Computed values

tetragonal TiWCr2C2 [P4mm], +0.75% axial strain in the [110] direction
functional: vdW-DF-cx
density of states within about 0.2 eV of the Fermi level: 0.596 states/eV per atom

cubic Ca3AsSb [Pm-3m], +2.4% strain along the [110] axis, no transverse cell relaxation
functional: PBEsol
energy relative to the unstrained cell: 3.749 meV/atom
uniaxial stress, positive in tension: 1.605 GPa

ZnHfTa2O8 [P2]
functional: MACE-MPA-0 (machine-learned potential)
remark: without LO-TO splitting
highest zone-center phonon frequency: 816 cm-1

tetragonal BaPbSn2O6 [P4/mmm]
functional: PBE
remark: doubtful: it includes the strain energy of another functional's geometry
formation energy: -1.6 eV/atom

As2CoAlO6 [Pmm2]
functional: LDA
remark: doubtful: it includes the strain energy of another functional's geometry
formation energy: -1.5 eV/atom

monoclinic HfTi5N6 [C2/m], (010) biaxial strain, ε∥ = +1.6%, ε⊥ = 0
functional: LDA
density of states within about 0.4 eV of the Fermi level: 0.414 states/eV per atom
energy relative to the unstrained cell: 10.52 meV/atom
mean in-plane stress, positive in tension: 10.96 GPa

orthorhombic FePtPdNi [Pmmm]
functional: MACE-MPA-0 (machine-learned potential)
shear modulus (Hill average): 83.23 GPa
Young's modulus (Hill average): 218.3 GPa
Poisson's ratio (Hill average): 0.312
longitudinal speed of sound in a polycrystal: 4.912 km/s
transverse speed of sound in a polycrystal: 2.570 km/s
elastic Debye temperature: 357.6 K

Zn2SSe [P-4m2], +2% biaxial strain in the (001) plane
functional: PBE
theoretical smallest direct gap: 1.381 eV

wurtzite InSb, input geometry: Cmc2_1, No. 36
functional: PBE
formation energy: -0.1 eV/atom
experimental value: InSb (zincblende, F-43m): formation enthalpy = -30.5 kJ/mol (300 K)

GeSi11 [C2], +1.5% shear strain between [100] and [010]
functional: r2SCAN
hole mass (harmonic mean over directions): 0.216 m_e
energy relative to the unstrained cell: 1.166 meV/atom
shear stress: 1.224 GPa

NbMoS4 [P-6m2]
functional: PBE+D3(BJ)
lattice constant a: 3.224 Å
lattice constant c: 11.95 Å
density: 4.895 g/cm³
mean distance to the nearest neighbour: 2.431 Å
shortest distance from Nb to its first shell of neighbours: 2.449 Å
longest distance from Nb to its first shell of neighbours: 2.449 Å

rutile-type SiO2
functional: PBEsol
density: 4.234 g/cm³
mean distance to the nearest neighbour: 1.765 Å
lattice constant a: 4.195 Å
lattice constant c: 2.678 Å
shortest distance from Si to another atom: 1.765 Å
experimental value: density = 4.291 g/cm³ (stishovite), a = 4.179, c = 2.665 Å (stishovite, 298 K, X-ray diffraction)

cubic Ba2LaNbO6 [Fm-3m]
functional: PBE0
theoretical band gap: 5.2 eV

tetragonal SiPb [I-4m2]
functional: SCAN
volume: 24 Å³/atom

rhombohedral ReLi2Cl6 [R-3]
functional: HSE06@PBE
remark: not the ground state
largest spin moment on one atom: 2.199 μB

hexagonal ZrFe6Si6 [P6/mmm]
functional: TPSS
remark: doubtful
density of states within about 0.4 eV of the Fermi level: 0.772 states/eV per atom
largest spin moment on one atom: 1.436 μB